First-principles data

Task: estimate the DFT-r2SCAN result for the (101) facet of epsilon-dititanium nitride (space group #136).
Answer: E_vac − E_F 3.03 eV

Task: estimate the DFT-r2SCAN result for ZnFe2V (space group #225).
Answer: mass density 7.47 g cm⁻³, decomposition energy (negative if stable) 146 meV atom⁻¹, cohesive energy E_c 3.83 eV/atom and electronic density of states at the Fermi level N(E_F) 1.25 per eV per atom

Measurements on ZnO (zincite, P63mc) find a formation enthalpy of -348 kJ/mol (298 K).
Q: What does DFT-HSE06 give for ZnO (space group Pbca)?
A: The E_f is -1.51 eV/atom.

Q: What does DFT-r2SCAN give for AlZn2Cu3 (space group #164)?
A: The E_f is -0.16 eV/atom.

Q: What does r²SCANh give for Al3BeLiSi33C36 (space group #8)?
A: The mass density is 3.20 g cm⁻³ and the decomposition energy (negative if stable) is 43 meV atom⁻¹.

Q: What does a search for other structures (r²SCAN, from learned potentials' guesses) give for Nb2CBi (space group P-3m1)?
A: The relative energy of the lowest competing CSP structure (this crystal = 0) is 37 meV atom⁻¹.

Q: What does the study of doping limits (r²SCAN, against HSE06's band edges) give for Nb4LiK3O12 (space group #99)?
A: The p-type pinning level E_pin − E_VBM is 1.51 eV.

Q: What does DFT-r2SCAN give for the (11-24) facet of ZnNaP (space group #194)?
A: The γ_surf is 0.69 J m-2.